First-principles data

## IrPdGeSi (Pm), +2.4% biaxial strain in the (100) plane
DFT-LDA results
remark: doubtful
energy relative to the unstrained cell: 15.95 meV/atom

## ordered In0.5Ga0.5P0.5As0.5 (No. 6), +3% biaxial (100) strain at constant perpendicular cell length
DFT-LDA results
energy relative to the unstrained cell: 21.36 meV/atom
mean in-plane stress, positive in tension: 4.492 GPa

## ordered Ba0.5Sr0.5TiO3 (No. 123), ε_[001] = -1.5%, uniaxial
rigid-ion Morse (force field) results
energy relative to the unstrained cell: 1.381 meV/atom
uniaxial stress, positive in tension: -2.387 GPa

## ordered W0.5Mo0.5STe (No. 8), (100) plane strained biaxially by +1.5%
PET-OMAD-S+D3(BJ) (machine-learned potential) results
energy relative to the unstrained cell: 4.809 meV/atom
mean in-plane stress, positive in tension: 2.566 GPa

## ordered In0.4Ga0.4Al0.2As (No. 160), ε_[11-20] = -0.5%, uniaxial
PET-OMat-S (machine-learned potential) results
energy relative to the unstrained cell: 0.164 meV/atom
uniaxial stress, positive in tension: -0.405 GPa

## TiCo6Ge6 (No. 191), (0001) plane strained biaxially by -4.5%
MACE-MPA-0 (machine-learned potential) results
energy relative to the unstrained cell: 68.08 meV/atom
mean in-plane stress, positive in tension: -19.88 GPa

## BaFeCoAs2 (No. 119), (001) plane strained biaxially by +1%
PET-OMat-S (machine-learned potential) results
energy relative to the unstrained cell: 1.534 meV/atom
mean in-plane stress, positive in tension: 1.320 GPa

## Mg2TiGeO6 (No. 146), -3% biaxial (0001) strain at constant perpendicular cell length
rigid-ion Morse (force field) results
energy relative to the unstrained cell: 30.18 meV/atom
mean in-plane stress, positive in tension: -16.81 GPa

## VCuO4 (No. 74), ε_[001] = +1%, uniaxial
DFT (PBE) results
energy relative to the unstrained cell: -0.084 meV/atom
uniaxial stress, positive in tension: 0.242 GPa

## stishovite (silicon dioxide), under +1.5% shear between [110] and [001]
BKS (force field) results
energy relative to the unstrained cell: 1.473 meV/atom
shear stress: 4.130 GPa

## ordered MgSe0.75S0.25 (No. 221), under +1.2% shear between [001] and [110]
SevenNet-l3i5+D3(BJ) (machine-learned potential) results
energy relative to the unstrained cell: 0.356 meV/atom
shear stress: 0.492 GPa

## W2MoO9 (No. 65), (010) plane strained biaxially by -1.5%
DFT-LDA results
energy relative to the unstrained cell: 11.30 meV/atom
mean in-plane stress, positive in tension: -8.399 GPa

## In2Ga2Se3Te (P3m1), -4.5% biaxial strain in the (0001) plane, other dimensions held
PET-OMat-S+D3(BJ) (machine-learned potential) results
energy relative to the unstrained cell: 33.27 meV/atom
mean in-plane stress, positive in tension: -4.531 GPa

## ZrNb2N3 (No. 71), (001) plane strained biaxially by -2%
PET-MAD-S 1.6 (machine-learned potential) results
energy relative to the unstrained cell: 11.53 meV/atom
mean in-plane stress, positive in tension: -8.537 GPa

## Zn3CdS2SeTe (Cm), +1% biaxial strain in the (001) plane
DFT (r2SCAN) results
energy relative to the unstrained cell: 1.428 meV/atom
mean in-plane stress, positive in tension: 1.044 GPa

## VSnS4 (No. 156), (0001) plane strained biaxially by -1.5%
MACE-MPA-0+D3(BJ) (machine-learned potential) results
energy relative to the unstrained cell: 4.561 meV/atom
mean in-plane stress, positive in tension: -2.581 GPa